D03 LaMg3
functional: GGA-PBE
DOS within ~0.2 eV of E_F: 0.483 states/eV per atom
average v_F: 5.835 10⁵ m/s

trigonal FeMnSe2 (P-3m1), (11-20)-oriented surface, 3.8-Å-thick slab
functional: GGA-PBE
DOS within ~0.2 eV of E_F: 1.105 states/eV per atom
spin polarization near E_F: 1.68 %
largest local spin magnetic moment μ_spin: 4.079 Bohr magnetons

rhombohedral ordered Ta0.5Nb0.5C (R-3m), (10-10)-oriented surface, 3.7-Å-thick slab
functional: GGA-PBE
work function φ: 3.69 eV

orthorhombic ordered Mg0.75Zn0.25O (Cmmm), neutral vacancy on the Mg sublattice (V_Mg) (site 1 of 2), 32-atom simulation cell
functional: GGA-PBEsol
remark: doubtful: the cell isn't fully relaxed
total spin moment m_s of the cell: 1.541 Bohr magnetons
largest local spin magnetic moment μ_spin: 0.130 Bohr magnetons

Pb5S4Se (R-3m), (11-20) surface, 4.2 Å film
functional: PET-OMat-S (machine-learned potential)
γ_surf: 0.18 J/m^2

orthorhombic Mo3NbSe8 (Pmm2)
functional: RPBE
remark: doubtful: it includes the strain energy of another functional's geometry
E_form: -0.62 eV per atom

CuPt-ordered GaP0.5As0.5, (11-20)-oriented surface, 7.8-Å-thick slab
functional: DFT-LDA
EA: 4.35 eV

trigonal TiWN2 (P-3m1), (10-10)-oriented surface, 9.9-Å-thick slab
functional: RPBE
remark: doubtful: it includes the strain energy of another functional's geometry
γ_surf: 0.91 J/m^2

cerussite (PbCO3) (Pnma), (010) surface, 10.5 Å film
functional: MACE-MPA-0 (machine-learned potential)
γ_surf: 0.32 J/m^2

trigonal Mg3Sb2, neutral Mg self-interstitial (Mg_i), Mg-rich chemical potentials, 45 atoms per supercell, biaxial ε_∥ = -1.5% in (0001)
functional: LAK
remark: doubtful: it includes the strain energy of another functional's geometry
formation enthalpy: 1.93 eV

hexagonal WSiC2 (P6_3mc), neutral Si-on-C antisite defect (Si_C) (next to 3 Si and 1 W), 32-atom simulation cell
functional: GGA-PBE
average displacement of first-nearest-neighbor atoms away from the defect site: 0.301 Å
largest atomic shift in the host crystal: 0.580 Å

rhombohedral Si2CGe (R3m), neutral C-on-Ge antisite defect (C_Ge), 28-atom simulation cell
functional: r²SCAN
average displacement of first-nearest-neighbor atoms away from the defect site: -0.304 Å
largest atomic shift in the host crystal: 0.304 Å